DFT results

Compound  Space group  Theory  Magnetic moment per atom [μB/atom]
Li2PdI6  P-31m  r2SCAN+rVV10  0.0